Calculated properties

r²SCAN+rVV10 gives wz-Al0.83Sc0.17N containing compensating V_cation (4.17% of cation sites) and V_N (4.17% of N sites) (single-domain, fully relaxed Al38Sc8N46 supercell, one special quasi-random structure) a piezoelectric coefficient e33 of 2.15 C/m2, a piezoelectric coefficient e31 of -0.77 C/m2, a piezoelectric coefficient e15 of -0.27 C/m2 and an e31,f of -1.88 C/m2. r²SCAN-D4//ωB97X-D3(BJ) gives gaseous IrF2 (name: iridium difluoride) (remark: not checked against measurements; includes a large, rough spin-orbit shift) an EA_v of 2.75 eV and an anion vertical detachment energy of 2.57 eV. optB88-vdW//rev-vdW-DF2 gives the elementary step Al(N(CH3)2)F* → N(CH3)2* + AlF* on RuAl(100) (Al termination) (remark: this method puts whole depositions too far uphill) an energy of reaction with all species adsorbed separately of 0.74 eV. transition-state theory on rev-vdW-DF2//r²SCAN+rVV10 (no better than guessing on published processes) gives the initial uptake of MoOCl4 after the inhibitor butanal (100 Pa; a layer with a one-molecule gap in each cell wherever it stays) on clean TiN(100) vs. a-Al2O3 with 7.2 OH/nm² (gas-phase precursor at a pressure of 10 Pa) (remark: this method missed its lab check on sticking probabilities; first steps on ideal surfaces, not a film's selectivity; one patch of a glass that a learned potential made; the limits are for a further step that takes 1 s or no time; the slab has a lower form; this approach missed its lab check on selectivity; uptake on Al2O3 is rough; uptake on TiN(100) is rough) a lower-bound log₁₀ uptake-rate ratio, TiN(100)/Al2O3, at 400 °C of -1.4, a lower-bound log₁₀ uptake-rate ratio, TiN(100)/Al2O3, at 550 °C of -4.4, a log10(r_TiN(100)/r_Al2O3) upper bound (400 °C) of 0.0 and a log10(r_TiN(100)/r_Al2O3) upper bound (550 °C) of 0.0. r²SCAN+rVV10//rev-vdW-DF2 gives HMe-amd adsorbed on Al-terminated θ-CuAl2(001) (HMe-amd: N,N'-dimethylacetamidine) (remark: the same calculation in rev-vdW-DF2 missed its lab check on binding energies) a Gibbs adsorption energy within the harmonic approximation at 200 °C and 10 Pa of -0.75 eV, a Gibbs adsorption energy within the harmonic approximation at 300 °C and 10 Pa of -0.43 eV and a Gibbs adsorption energy within the harmonic approximation at 400 °C and 10 Pa of -0.11 eV. LAK on r²SCAN geometries gives an O atom (bonded to 4 In; to 2 In and 1 Ga without the defect; 2.58 Å from the defect) at interstitial H (charge -1; as H on metal; nearest metals Ga at 1.5 Å, In at 2.3 Å, In at 2.9 Å, In at 3.1 Å and In at 3.3 Å) in a-InGaZnO (In:Ga:Zn = 2:1:1) (remark: such values missed their lab check; a learned potential made the glass; usually not the lowest form at this charge; includes a lasting rearrangement of the glass) a ¹⁷O C_Q of 1.88 MHz. ωB97M-V/C-PCM//B3LYP-D4 predicts that the aqueous cleavage of the Si-Si bond of Si(SiH3)F2-SiH3 (a cluster model of silicon) by water (helped by NH3) (3 further explicit waters, etchant at 1 mol/L, associative path) (remark: this method missed its lab check) has a Gibbs free energy of the reactant complex relative to the separated reactants at 25 °C of 20.0 kJ/mol, a free energy of activation from the separated reactants to the first transition state at 25 °C (Si–O bond formation with 2 hydrogen transfers) of 38.9 kJ/mol, a G_rel of the intermediate (adduct, 25 °C, separated reactants as reference) of -13.5 kJ/mol, a ΔG(separated reactants → TS2) at 25 °C (H transfer with Si–Si bond breaking) of 29.8 kJ/mol and a G(product complex) − G(separated reactants) at 25 °C of -132.8 kJ/mol. a collision-limit estimate on PBE0-D3(BJ) with Lindemann falloff predicts that the gas-phase reaction AlH2(acac) → AlH(acac) + H (acac: acetylacetonate) (remark: not checked against measurements) has a log k upper limit (base 10, k in s⁻¹) at 300 °C and 100 Pa N2 of -13.5. r²SCAN+rVV10 predicts that the ligand transfer O* + COCl2 → O-COCl* + Cl*, which hands Cl to a top Ga atom (originally bonded to 3 O) on clean β-Ga2O3(010) (in-plane supercell area: 1.37 nm2) (remark: not checked against measurements; the surface is metastable, as it has a lower form) has an adsorption energy before reaction (negative if bound) of -1.02 eV, a reaction energy from the separated reactants to the product of -3.01 eV and a reaction energy from the separated reactants to the product, at the best site found of -3.81 eV. HSE06 on r²SCAN geometries predicts that the (111) intrinsic stacking fault in AsGa (space group F-43m, cubic) (εxx = εyy = +2% with x and y in the plane, one per 45 Å in a periodic cell) (remark: not checked against measurements; a shift away from the gap comes only from the repetition) has a calculated narrowing of the energy gap Eg of -0.017 eV, a valence-band offset relative to the perfect crystal (positive when the edge is higher) of -0.007 eV and a conduction band offset relative to the perfect crystal (positive upward) of 0.011 eV. harmonic transition-state theory on rev-vdW-DF2 gives dissociation of adsorbed CH3CH(CH)CH3 into adsorbed CH3CH(C)CH3 and an adsorbed H atom on Al-terminated γ-TiAl(110) (remark: this method missed its lab check on barriers) a log10 k_fwd (s⁻¹) at 200 °C of 10.3, a log10 k_fwd (s⁻¹) at 300 °C of 10.8, a log10 k_fwd (s⁻¹) at 400 °C of 11.2 and a common logarithm of the rate constant of the back reaction in s⁻¹ per site, at 300 °C and unit coverages of 6.1. r²SCAN with semicore states predicts that an In atom (bonded to 6 O at 1.99 to 2.52 Å) in amorphous phase of InGaZnO4 (3 K/ps quench) (quenched structure 8, no defects) (remark: such values missed their lab check, which had only other elements; a learned potential made the glass) has a C_Q (e²qQ/h) of ¹¹⁵In of -375 MHz. r²SCAN + Boltzmann transport with a constant mean free path gives L21 GaNi2Ti (r2SCAN-optimized geometry) (remark: not checked against measurements; the lattice has imaginary phonons at 295 K in one or more functionals) a relative resistivity change in a transverse magnetic field (orbital effect, averaged over three axes, B times mean free path of 100 T nm) of 1.2 %, a relative resistivity change in a transverse magnetic field (orbital effect, averaged over three axes, B times mean free path of 1000 T nm) of 36 %, a three-axis-averaged longitudinal orbital magnetoresistance at Bλ = 100 T·nm of 0.85 % and a three-axis-averaged longitudinal orbital magnetoresistance at Bλ = 1000 T·nm of 13 %. optB88-vdW//rev-vdW-DF2 predicts that CH2CHC(CCH)CHC on Ru(10-15) (remark: the same calculation in rev-vdW-DF2 missed its lab check) has a reaction energy of formation from gaseous CH4 and gaseous H2 of 5.92 eV. HISS predicts that one N atom replacing one O atom in amorphous Ga-Zn oxide (Ga:Zn atomic ratio 1:1) (fourfold O site in the pristine host, with Ga at 1.91 Å and Zn at 1.98, 2.00 and 2.02 Å) (remark: a learned potential made the glass; not checked against measurements, and a related check on crystals missed; a single hole may be bound too weakly; one site in one model) has a transition level ε(+1/0) measured down from the CBM of 1.04 eV, a transition level ε(0/-1) measured down from the CBM of 1.38 eV, a transition level ε(+1/0) measured from the VBM of 2.42 eV and a transition level ε(0/-1) measured from the VBM of 2.08 eV. ωB97M-V//ωB97X-D3(BJ) predicts that gaseous VO(OH)3 (name: trihydroxooxovanadium) has an E(cation//cation) − E(cation//neutral) of -0.45 eV and an energy change of the anion on relaxation from the neutral geometry of -0.95 eV. dielectric-dependent range-separated hybrid r²SCAN gives Fe_i (intralayer) in free-standing monolayer 1T-SnS2 (remark: the same atoms are lower as another defect; such values missed their lab check) a transition level ε(+1/0) measured from the VBM of 2.28 eV, a transition level ε(+1/0) measured down from the CBM of 1.30 eV and an ε(+1/0) vs. vacuum of -5.74 eV. B2GP-PLYP-D3(BJ)//ωB97X-D3(BJ) predicts that the gas-phase dissociative ionization e⁻ + Rh(acac)(C2H4) → Rh(acac) + C2H4⁺ + 2 e⁻ (acac: acetylacetonato) (remark: not checked against measurements; a ground state's spin is unsure) has a thermochemical onset at 0 K of 12.37 eV. HSE06 on r²SCAN+rVV10 geometries gives a freestanding ZrO2 membrane with (110) faces and 8 cation layers, derived from the monoclinic P21/c polymorph (in-plane lattice: relaxed, reference area: as cut, surfaces: bare) (remark: this method missed its lab check; the k-mesh can miss a band edge) a bulk-referenced ionization potential (average of the two surfaces) of 6.82 eV. HSE06 ΔSCF on r²SCAN+rVV10 geometries gives a surface Cl atom (bonded to Hf; level with the surface's top heavy atom; one of 3 alike) of chlorinated monoclinic HfO2(-111), with 2.3 terminal Cl and 6.9 bridging Cl per nm² (remark: its lab check passed, but had no case like this) a Cl 2p3/2 CEBE (vs. vacuum, calibrated to one measured line) of 203.90 eV. a collision-limit estimate on PBE0-D3(BJ) gives the gas-phase reaction AsMe2(OSiMe3) → AsMe2 + OSiMe3 (remark: not checked against measurements) an upper limit of log10 k∞ (k∞ in s⁻¹) at 200 °C of -19.6, an upper limit of log10 k∞ (k∞ in s⁻¹) at 300 °C of -12.8 and an upper limit of log10 k∞ (k∞ in s⁻¹) at 400 °C of -8.1. transition-state theory on r²SCAN+rVV10 predicts that tricarbonyl(trimethylenemethane)ruthenium adsorbed on a full inhibitor layer of aniline (bound by aniline → aniline*; 1.8 per nm²), less one molecule per cell, on Pt(111) (clean surface) (1.67 nm² supercell, gas pressure 10 Pa) (remark: not checked against measurements; with estimated vibrations) has a log₁₀ of the equilibrium fractional surface coverage of the undissociated molecule at 250 °C, reactions excluded of 0.0. r²SCAN gives an In atom (bonded to 5 O; 2.67 Å from the defect) at interstitial H (charge -1; as a hydroxyl; nearest metals Zn at 2.4 Å, In at 2.7 Å, In at 2.8 Å, Ga at 2.9 Å and In at 3.1 Å) in a-InGaZnO (In:Ga:Zn = 2:2:1) (remark: not checked against measurements; a learned potential made the glass; metals trap two of the electrons, and in HSE06 such forms are almost never as stable as charge +1; without the cell's charged background, about 0.2 eV higher per unit of positive charge; with the core hole its sign may differ) an initial-state In 1s binding energy relative to the average for indium in the defect-free film of 0.21 eV and an In 1s binding energy shift without final-state effects, relative to the same atom in the absence of the defect of -0.10 eV. ωB97X-D3(BJ) gives gaseous HSO2⁺ (singlet, rearranged, cation of: hydridodioxosulfur) a shortest d(S–O) of 1.401 Å and a d(S–H) of 2.155 Å. PBE0-D3(BJ)//ωB97X-D3(BJ) gives gaseous Ga(Me-amd) (name: (N,N'-dimethylacetamidinato)gallium) (remark: not checked against measurements; the ion is at best metastable; a dipole-bound anion wouldn't show in this basis) an adiabatic EA (anion rearranges during geometry optimization) of -0.14 eV. r²SCAN-D4//ωB97X-D3(BJ) gives the gas-phase ion-pair formation e⁻ + Ru(C6H6)(cod) → Ru(cod)⁻ + C6H6⁺ + e⁻ (cod: 1,5-cyclooctadiene) (remark: not checked against measurements) a thermochemical onset at 0 K of 11.28 eV. ωB97X-D3(BJ) gives gaseous NbCl4(SMe)⁻ (doublet, anion of: tetrachloro(methanethiolato)niobium) a ZPE correction of 1.209 eV. r²SCAN on r²SCAN+rVV10 geometries predicts that the adsorbed product of the step O-H* + GaMe3 → O-GaMe2* + CH4 on hydroxylated α-Al2O3(0001), with 15.3 bridging OH per nm² (coverage 0.73 per nm²) (remark: the product may have lower forms) has a ΔVL on adsorption with respect to the adsorbate-free substrate of 0.31 eV. ωB97M-V/SMD//B3LYP-D4 with 12 explicit outer waters predicts that the deprotonation of aqueous [VOF2(OH)(H2O)2] to give [VO2F2]⁻, 2 H2O and H⁺ (remark: this method missed its lab check; the method's mean absolute error on like measurements is 1.6 log units; a species may have a lower form) has an acid dissociation exponent at 25 °C of 0.7 and a standard reaction Gibbs energy at 25 °C of 4.2 kJ/mol. PBEsol ΔSCF on HSE06 geometries predicts that an O atom (bonded to 1 Hf at 1.96 Å and 2 La at 2.42 to 2.44 Å; 1.5 Å into the amorphous La2O3 from the interface) in a stack of amorphous HfO2 with an amorphous La2O3 overlayer (remark: atoms' shifts narrowly missed their lab check; one small model of the interface) has an O 1s CLS vs. mean BE inside a-La2O3 of 0.30 eV, an O 1s XPS shift (initial-state part, referenced to the average peak position inside the amorphous La2O3 film) of 0.14 eV and an electronic relaxation contribution to the O 1s BE shift from the average over interior oxygen atoms of the amorphous La2O3 of 0.16 eV. r²SCAN-D4//ωB97X-D3(BJ) gives gas-phase negative ion formation via e⁻ + ZnCl(NiPr2) → Zn(NiPr2) + Cl⁻ (remark: not checked against measurements) a thermochemical onset at 0 K of 1.07 eV. CCSD(T)//ωB97X-D3(BJ) gives gas-phase ligand exchange between NbCl5 and AlH(CH3)2 to form NbHCl4 and Al(CH3)2Cl (remark: not checked against measurements) a ΔrH(298 K) of -71.9 kJ/mol.